At the r2SCAN-D4//ωB97X-D3(BJ) level, the EI fragmentation SiH(NH2)2 + e⁻ → [NH2]⁺ + SiH(NH2) + 2e⁻ (gas phase) (remark: not checked against measurements) shows a thermodynamic threshold energy at 0 K of 13.98 eV.

At the CCSD(T)//ωB97X-D3(BJ) level, the gas-phase ion-pair formation e⁻ + TeCl(OiPr) → Te(OiPr)⁺ + Cl⁻ + e⁻ (remark: not checked against measurements) shows a thermodynamic threshold energy at 0 K of 7.25 eV.

According to ωB97M-V//ωB97X-D3(BJ), CFCl⁺ formation from gas-phase CFClI (e⁻ + CFClI → CFCl⁺ + I + 2e⁻) (remark: not checked against measurements) has a thermodynamic threshold energy at 0 K of 11.22 eV.

At the CCSD(T)//ωB97X-D3(BJ) level, the gas-phase dissociative electron attachment e⁻ + SiH3(OiPr) → SiH3 + OiPr⁻ (remark: not checked against measurements) shows a thermodynamic threshold energy at 0 K of 2.97 eV.

At the PBE0-D3(BJ)//ωB97X-D3(BJ) level, the gas-phase dissociative electron attachment e⁻ + GeOI2 → GeOI⁻ + I (remark: not checked against measurements) shows a thermodynamic threshold energy at 0 K of -1.33 eV.

At the CCSD(T)//ωB97X-D3(BJ) level, the gas-phase dissociative electron attachment e⁻ + InMe(iBu) → InMe + iBu⁻ (remark: not checked against measurements) shows a thermodynamic threshold energy at 0 K of 0.84 eV.

According to B2GP-PLYP-D3(BJ)//ωB97X-D3(BJ), the gas-phase ion-pair formation e⁻ + SnMe2F2 → SnMeF2⁻ + CH3⁺ + e⁻ (remark: not checked against measurements) has a thermodynamic threshold energy at 0 K of 9.79 eV.

According to CCSD(T)//ωB97X-D3(BJ), the dissociative attachment process e + MoClBr4 → Br⁻ + MoClBr3 in the gas phase (remark: not checked against measurements; some of this molecule's thresholds have a large triples correction) has a thermodynamic threshold energy at 0 K of -2.01 eV.

According to B2GP-PLYP-D3(BJ)//ωB97X-D3(BJ), dissociative electron attachment to gas-phase CClBr2 yielding CClBr⁻ + Br (remark: not checked against measurements) has a thermodynamic threshold energy at 0 K of 0.51 eV.

According to PBE0-D3(BJ)//ωB97X-D3(BJ), the MoCl3(OH) + Cl⁺ + 2e⁻ channel in the electron ionization of gas-phase MoCl4(OH) (remark: not checked against measurements) has a thermodynamic threshold energy at 0 K of 15.21 eV.

According to r2SCAN-D4//ωB97X-D3(BJ), the gas-phase dissociative ionization e⁻ + MoO2Et → MoO2 + C2H5⁺ + 2 e⁻ (remark: not checked against measurements) has a thermodynamic threshold energy at 0 K of 11.28 eV.

According to r2SCAN-D4//ωB97X-D3(BJ), the formation of the RuClBr2⁺/Br⁻ ion pair in electron collisions with free RuClBr3 molecules (remark: not checked against measurements; a ground state's spin is unsure) has a thermodynamic threshold energy at 0 K of 7.81 eV.

At the ωB97M-V//ωB97X-D3(BJ) level, the gas-phase dissociative ionization e⁻ + c-C5HF7 → C5F7⁺ (SMILES FC1=[C]C(F)(F)C(F)(F)C1(F)F) (rearranged) + H + 2 e⁻ (parent molecule: 1,3,3,4,4,5,5-heptafluorocyclopentene) shows a thermodynamic threshold energy at 0 K of 13.01 eV.

At the r2SCAN-D4//ωB97X-D3(BJ) level, the InF3⁺ + InF3 + 2e⁻ product channel of electron collisions with (InF3)2 in the gas phase (remark: not checked against measurements) shows a thermodynamic threshold energy at 0 K of 14.68 eV.

According to B2GP-PLYP-D3(BJ)//ωB97X-D3(BJ), the Y(OH) + O⁺ + 2e⁻ channel in the electron ionization of gas-phase YO(OH) (remark: not checked against measurements) has a thermodynamic threshold energy at 0 K of 19.74 eV.

At the B2GP-PLYP-D3(BJ)//ωB97X-D3(BJ) level, the gas-phase dissociative electron attachment e⁻ + SiMeCl → SiMe⁻ + Cl (remark: not checked against measurements) shows a thermodynamic threshold energy at 0 K of 3.73 eV.

According to CCSD(T)//ωB97X-D3(BJ), the gas-phase dissociative electron attachment e⁻ + MeSH → SMe + H⁻ (parent molecule: methanethiol) (remark: not checked against measurements) has a thermodynamic threshold energy at 0 K of 2.94 eV.

At the CCSD(T)//ωB97X-D3(BJ) level, the dissociative attachment process e + MnI(CO) → I⁻ + Mn(CO) in the gas phase (remark: not checked against measurements; spin-contaminated; a ligand is only loosely held, with no true bond) shows a thermodynamic threshold energy at 0 K of -0.39 eV.

At the B2GP-PLYP-D3(BJ)//ωB97X-D3(BJ) level, the gas-phase dissociative electron attachment e⁻ + SiCpF → SiCp⁻ (rearranged) + F (remark: not checked against measurements; a ground state's spin is unsure) shows a thermodynamic threshold energy at 0 K of 5.70 eV.

At the PBE0-D3(BJ)//ωB97X-D3(BJ) level, the gas-phase dissociative ionization e⁻ + InMe(OAc) → In(OAc)⁺ + CH3 + 2 e⁻ (remark: not checked against measurements) shows a thermodynamic threshold energy at 0 K of 9.43 eV.

According to CCSD(T)//ωB97X-D3(BJ), the neutral Br loss channel in DEA to gaseous CF2BrCF2Br leaving CF2BrCF2⁻ as a loosely bound complex (parent molecule: 1,2-dibromotetrafluoroethane) (remark: not checked against measurements) has a thermodynamic threshold energy at 0 K of 0.02 eV.

According to ωB97M-V//ωB97X-D3(BJ), the EI fragmentation In(OH)2 + e⁻ → [OH]⁺ + In(OH) + 2e⁻ (gas phase) (remark: not checked against measurements) has a thermodynamic threshold energy at 0 K of 14.69 eV.

At the r2SCAN-D4//ωB97X-D3(BJ) level, the formation of the GeBr3⁺/H⁻ ion pair in electron collisions with free GeHBr3 molecules (remark: not checked against measurements) shows a thermodynamic threshold energy at 0 K of 10.50 eV.

According to PBE0-D3(BJ)//ωB97X-D3(BJ), the gas-phase negative-ion formation process AgI + e⁻ → I⁻ + Ag (remark: not checked against measurements) has a thermodynamic threshold energy at 0 K of -0.58 eV.